Calculated properties

Mn2CrF6 [P42/mnm] by HSE -> calculated VBM–CBM gap 3.2 eV
Ba2ZnPuS5 [Cmc21] by HSE -> calculated VBM–CBM gap 1.4 eV
Rb2PaUS6 [Fm-3m] by r2SCAN+rVV10 -> calculated VBM–CBM gap 1.0 eV
intermetallic SrIrAl9 [P6_3/mmc] by r²SCAN -> calculated VBM–CBM gap 0.0 eV
Sr3CaRe2N6 (strontium calcium rhenium nitride) [P-3m1] by HSE -> calculated VBM–CBM gap 2.8 eV
F2H4N2Zr [C2/m] by HSE -> calculated VBM–CBM gap 4.2 eV
Cl4H2 [Cm] by HSE -> calculated VBM–CBM gap 4.2 eV
Na2YAcF8 (sodium yttrium actinium fluoride) [I-4m2] by HSE -> calculated VBM–CBM gap 8.8 eV